According to r²SCAN, hexagonal zinc oxide in P6_3mc, hexagonal (wurtzite, [2-1-10] tension at a fixed hydrostatic pressure of 8 GPa, other stress components relaxed, stress and strain relative to the hydrostatic state) has a length of the most stretched Zn–O bond at 12.5% tensile strain of 1.974 Å, a length of the most stretched Zn–O bond at 13.1% tensile strain of 1.975 Å, a length of the most stretched Zn–O bond at 13.8% tensile strain of 1.978 Å, a length of the most stretched Zn–O bond at 15% tensile strain of 1.983 Å and a length of the most stretched Zn–O bond at 17.5% tensile strain of 1.997 Å.